DFT results

| Crystal | Case | Method | Remark | Kinetic energy of the departing fragment along the surface normal at t = 102.64 fs [eV] | Kinetic energy of the departing fragment along the surface normal at t = 126.38 fs [eV] |
|---|---|---|---|---|---|
| amorphous HfO2 with 6.7 OH per nm², then modified (added HCl: 6.7 per nm²) | recoil ejection of H3O from the surface, kick along the outward normal to the group H3O as a whole, which has no covalent bonds to the surface and whose O lies 0.41 Å below the highest atom, 1.19 nm² cell at 0 K, one trajectory after a recoil of 3.361 eV, the departing fragment being the kicked atoms with any ligands that hung on them, less any that have broken away | r²SCAN molecular dynamics | may be off, as the trajectory didn't conserve energy well; a learned potential made the glass | 0.58 | 0.17 |